First-principles data

When the etch step (*C)CH3 → *CH + CH2(g) (CH2 leaving; once the site has reacted with 2 H2) on dimer-reconstructed diamond(100)-(2×1) capped with one H per dimer atom (in-plane cell area of 1.01 nm²) is calculated with r2SCAN+rVV10 (remark: this method missed its lab check on desorption; may include the relief of strain in an etched pit), the reaction energy E_rxn with the separated products as the final state is 2.35 eV.
We ran r2SCAN-D4/SMD//B3LYP-D4 on H3O⁺-assisted cleavage of the Si–N bond by HF in water for the SiF3-N(CH3)2 cluster model of SiCN (associative reaction path, 1 M etchant as a preformed complex, 3 added explicit waters) (remark: this method missed its lab check; ωB97M-V's Si-N barriers are far below those from measured etch rates) and found that its Gibbs free energy barrier at 25 °C (largest rise from the reactants or any preceding minimum) is 70.8 kJ mol⁻¹ and its base-10 logarithm of the per-bond Eyring rate in s⁻¹ at 25 °C and a pre-associated etchant concentration of 1 mol L⁻¹ is 0.4.
We ran r²SCAN on substitutional C on an O site with added H near the amorphous SiO2/amorphous InGaZnO4 interface (4.0 Å into the a-InGaZnO4 from interface 1) (remark: one site in one model; includes a wider rearrangement of the stack; an unsure charge correction; the passivant doesn't stay bonded at the defect; not checked against measurements) and found that its ΔE_pass relative to H2 molecules, E_F at mid-gap of a-InGaZnO4 (negative = exothermic) is -2.05 eV.
We ran LAK ΔSCF on r2SCAN geometries on an O atom (neighbours Zn at 1.93 Å (which has 4 O), Ga at 2.01 Å (5 O), Ga at 2.09 Å (5 O), In at 2.16 Å (5 O); 2.53 Å from the defect) at an O vacancy holding one H (charge +1; as H on metal; the missing O was bonded to 2 In, 1 Ga and 1 Zn; nearest metals Ga at 2.1 Å, In at 2.2 Å, Zn at 2.3 Å, In at 2.9 Å and Ga at 3.5 Å) in amorphous In-Ga-Zn oxide (In:Ga:Zn = 2:3:1) (remark: not checked against measurements; a learned potential made the glass; without the cell's charged background, about 0.2 eV higher per unit of positive charge) and found that its oxygen 1s core-level binding energy minus its mean value in the film without defects is 0.29 eV.
We ran r2SCAN+rVV10 on the band of the Al-O stretch of OH bonded to two Al (mixed with the bend of OH bonded to two Al; 3 modes per cell) at the reacting site after the step O-H* + O-MoF5* → (O)2MoF4* + HF (earlier: MoF6 binds at O-H and loses F as HF) on hydroxylated α-Al2O3(0001), with 15.3 bridging OH per nm² (1.4 nm² cell) (remark: such values missed their lab check in r2SCAN+rVV10; the product may have lower forms; less sure, as it couples to atoms that were held) and found that its intensity-weighted harmonic frequency ΣI_iω_i/ΣI_i is 708 cm-1.
When gaseous P(OH)3 (name: trihydroxyphosphine) is calculated with G0W0@ωB97X-D3(BJ)//ωB97X-D3(BJ), the BE of occupied level 1 (levels counted from the highest, degeneracies grouped) is 10.0 eV, the BE of occupied level 2 (levels counted from the highest, degeneracies grouped) is 12.2 eV, the BE of occupied level 3 (levels counted from the highest, degeneracies grouped) is 13.3 eV, the BE of occupied level 4 (levels counted from the highest, degeneracies grouped) is 14.1 eV, the BE of occupied level 5 (levels counted from the highest, degeneracies grouped) is 15.1 eV and the BE of occupied level 6 (levels counted from the highest, degeneracies grouped) is 15.7 eV.
When Mn transport along the (10-11)/[1-210] symmetric tilt grain boundary in hexagonal close-packed Ru is calculated with r²SCAN (remark: this method missed its lab check), the activation enthalpy of diffusion in the [1-210] direction, including any defect formation enthalpy is 3.87 eV, the activation enthalpy of diffusion in the [10-1-2] direction, including any defect formation enthalpy is 4.38 eV, the change in diffusion activation energy from bulk to boundary (direction of lowest activation energy) is -1.11 eV and the segregation-corrected activation energy difference, Q_gb + E_seg − Q_bulk (easiest direction) is -1.35 eV.
When H2 adsorbed on Rh(111) already carrying 11.9 F adatoms per square nanometre (A = 1.01 nm²) is calculated with r2SCAN+rVV10//rev-vdW-DF2 (remark: the same calculation in rev-vdW-DF2 missed its lab check on clean surfaces; the slab's lower magnetic state isn't used), the adsorbate binding energy (negative = attractive) is -0.44 eV.
We ran r²SCAN on a complex of a N substitutional on O and an O-site vacancy in m-HfO2 (at O sites with 4 Hf neighbors (average 2.20 Å) and 3 Hf neighbors (average 2.08 Å), spin moment 1 μB in the 0 charge state and 0 μB in the -1 charge state, with the -1 charge state in a metastable structure) (remark: such values missed their lab check) and found that its relaxation energy in charge state 0, from the equilibrium geometry of charge state -1 is 0.97 eV, its Huang–Rhys factor on the q = 0 potential energy surface, starting from the q = -1 structure is 32, its effective phonon energy at charge 0, 0/-1 configuration coordinate is 24 meV, its relaxation energy in charge state -1, from the equilibrium geometry of charge state 0 is 0.88 eV, its Huang–Rhys factor on the q = -1 potential energy surface, starting from the q = 0 structure is 29 and its effective phonon energy at charge -1, 0/-1 configuration coordinate is 23 meV.
When a Zn atom (bonded to 4 O; 2.28 Å from the defect) at interstitial H (charge -1; as H on metal; nearest metals Zn at 1.7 Å, Zn at 1.8 Å, Zn at 2.3 Å, Zn at 2.4 Å and Zn at 2.7 Å) in amorphous Ga-Zn oxide (Ga:Zn = 1:1) is calculated with r²SCAN (remark: not checked against measurements; a learned potential made the glass; usually not the lowest form at this charge; includes a lasting rearrangement of the glass; without the cell's charged background, about 0.2 eV higher per unit of positive charge; with the core hole its sign may differ), the initial-state zinc 1s core-electron binding energy minus its mean value in the film without defects is -0.14 eV and the initial-state Zn 1s core-level binding energy shift relative to the same atom in the defect-free structure is -0.10 eV.
When bromine-doped P6₃mc ZnO with 1.39% substitution on the oxygen sublattice (5.9×10²⁰ dopant atoms/cm³) (periodic dopants in the neutral charge state, lattice vectors of the r2SCAN-relaxed undoped host, spin-orbit effects omitted) is calculated with r²SCAN (remark: not checked against measurements), the E_F − E_C (undoped host with the same number of electrons in jellium) is 0.872 eV.
When one Li atom on free-standing pristine monolayer 1H-WSe2, at 6% biaxial tension (where it lands) is calculated with r2SCAN+rVV10 (remark: the spin state depends on the k-mesh), the local magnetic moment on the Li atom from Hirshfeld partitioning is 0.00 Bohr magnetons and the total magnetization is 1 Bohr magnetons.
We ran r2SCAN+rVV10 on the etch step (*As)2(*AsH)InF → the surface without it + InF(g) (InF leaving; once the site has reacted with 1 HF) on bare InAs(110) (1.57 nm² cell) (remark: it's only for a move to another site; the saddle may be that of another motion) and found that its length of the shortest of 3 scissile In-As bonds in the transition-state geometry is 2.89 Å, its length of the longest of 3 scissile In-As bonds in the transition-state geometry is 4.51 Å and its lower bound on the barrier's imaginary frequency along the reaction coordinate at the transition state is 50 cm-1.
When site-exchange disorder in orthorhombic Co2Si (No. 62) (S = 0.74, where S = 1 is full order and S = 0 a random alloy, magnetic moments started ferromagnetic) is calculated with LDA on PBEsol geometries (remark: any ferromagnetism of this host is weak, and may not be real), the site-averaged absolute magnetic moment is 0.31 Bohr magnetons and the maximum absolute atomic magnetic moment is 1.66 Bohr magnetons.
We ran B2GP-PLYP-D3(BJ)//ωB97X-D3(BJ) on the gas-phase dissociation Co(CO)2(NO)(SMe2) → Co(CO)2(SMe2) + NO (remark: not checked against measurements; spin-contaminated) and found that its dissociation energy at 0 K is 1.95 eV.
We ran transition-state theory on HSE06-D3(BJ)//r2SCAN+rVV10 on the reaction O-H* + O-Zr(NMe2)3* → (O)2Zr(NMe2)2* + HNMe2 (later ligand exchange; following O-H* + Zr(NMe2)4 → O-Zr(NMe2)3* + HNMe2; the grafted Zr is bonded to one O and two OH of the surface) on La2O3 (0001) (hexagonal, hydroxylated, 10.0 OH/nm²) (surface supercell of 1.20 nm²) (remark: r2SCAN+rVV10 missed its lab check on barriers) and found that its common logarithm of the reaction rate constant over the barrier (s⁻¹) at T = 100 °C is 10.7, its common logarithm of the reaction rate constant over the barrier (s⁻¹) at T = 200 °C is 11.1, its common logarithm of the reaction rate constant over the barrier (s⁻¹) at T = 300 °C is 11.4 and its common logarithm of the reaction rate constant over the barrier (s⁻¹) at T = 400 °C is 11.6.
We ran PBEsol on r2SCAN geometries on an Ti atom dissolved interstitially in amorphous AlN (charge q = +1, average of all cells) (remark: not checked against measurements; a learned potential made the glass; charge or spin leaves the guest in some cells; a lower path may be missing) and found that its migration energy barrier to a distance of 10 Å, referenced to the lowest site is 3.44 eV.
When a Zn atom (bonded to 4 O at 1.93 to 2.16 Å) in amorphous oxide of Ga and Zn in the atomic ratio 1:5 (melt-quench model no. 3, without defects) is calculated with r²SCAN (remark: such values missed their lab check; a learned potential made the glass), the ⁶⁷Zn quadrupolar coupling constant C_Q is 30.0 MHz and the electric field gradient asymmetry parameter is 0.26.
When the nearest metal to an H on metal at interstitial H (charge -1) in amorphous InGaZnO4 (a-InGaZnO4) is calculated with r2SCAN ΔSCF (remark: not checked against measurements; a learned potential made the glass; without the cell's charged background, about 0.2 eV higher per unit of positive charge; some sites include a lasting rearrangement of the glass; most sites probably have a lower form), the mean In 3d core-level binding-energy shift over 17 In sites (relative to the In mean in the defect-free film) is -0.05 eV, the In 3d XPS binding-energy shift from the element's average in the defect-free film (lowest of 17 sites occupied by In) is -0.51 eV, the shift in In 3d core-electron binding energy (ΔCEBE) from the In average of the film without defects, maximum of 17 indium sites is 0.24 eV, the In 3d core-level binding energy shift relative to the In average in the defect-free film, averaged over the 9 sites bonded to 4 O and 1 H is 0.03 eV and the mean Zn 2p core-level binding-energy shift over 31 Zn sites (relative to the Zn mean in the defect-free film) is -0.04 eV.
When an In atom (bonded to 5 O at 2.17 to 2.27 Å and 1 N at 2.20 Å; bonded to the added N; 2.1 Å into the amorphous In2O3 from the interface) at an O vacancy with added N (charge -1; at the interface) in a stack of a-HfO2-coated a-In2O3 is calculated with HSE06 (remark: one small model of the interface), the ground-state IAO charge of In is 1.14 e.
We ran r2SCAN+rVV10 on a V_S carrying 2 extra F atoms near the amorphous HfO2/single-layer MoS2 interface (d = 1.5 Å from interface 1 into ML MoS2) (remark: one site in one model; not checked against measurements) and found that its binding energy (positive if bound) relative to 2 separate atoms of interstitial F 0.3 Å into the monolayer MoS2 (Fermi level at the VBM of monolayer MoS2) is 2.54 eV and its binding energy (positive if bound) relative to 2 separate atoms of interstitial F 0.3 Å into the monolayer MoS2 (Fermi level at mid-gap of monolayer MoS2) is 0.81 eV.
When an H atom (of a hydroxyl; nearest O at 0.974 and 2.04 Å; its O has Ga at 1.85 Å (which has 4 O), In at 2.15 Å (6 O)) at interstitial H (charge +1; as a hydroxyl; nearest metals Ga at 2.4 Å, In at 2.6 Å, In at 2.7 Å, In at 3.0 Å and Ga at 3.1 Å) in amorphous oxide of In and Ga in the atomic ratio 1:2 is calculated with r²SCAN (remark: such values missed their lab check, which had only other elements; a learned potential made the glass), the ²H quadrupole coupling constant C_Q is 0.264 MHz and the electric field gradient asymmetry parameter is 0.09.
We ran rev-vdW-DF2 on the surface reaction Ta(CH3)3Cl2* → Ta(CH2)(CH3)2Cl2* + H* on aluminum-terminated Al3Ta(110) precovered with 5.0 C2H5/nm² (A = 1.4 nm²) (remark: the layer rearranges into a higher form than its reference, and a lower one may exist; a lower path may have been missed) and found that its TS C···H distance (bond cleavage) is 1.63 Å, its magnitude of the imaginary vibrational wavenumber at the saddle point, slab kept rigid is 1329 cm-1, its net QTAIM charge on the adsorbate in the transition state is -1.02 e and its ZPE correction to E_a,fwd is -0.19 eV.
When O-site vacancy in 2:1 In:Al amorphous oxide (cation atomic ratio) is calculated with HISS (remark: a learned potential made the glass; leaves out levels buried in the valence band; some of its traps are shallow in r2SCAN, and may ionise in a larger cell), the standard deviation across sites of the occupied Kohn–Sham defect state energy, in the 0 charge state is 0.45 eV.